First-principles data

With r2SCAN, we obtain for an In atom (bonded to 6 O; 3.84 Å from the defect) at an O vacancy holding one H (charge +1; as H on metal; the missing O was bonded to 1 In and 3 Ga; nearest metals Ga at 2.0 Å, Ga at 2.3 Å, Ga at 2.4 Å, In at 2.5 Å and Ga at 3.7 Å) in amorphous InGaZnO4 (remark: such values missed their lab check, which had only other elements; a learned potential made the glass) a ¹¹⁵In C_Q of -188 MHz and an EFG asymmetry parameter η of 0.44.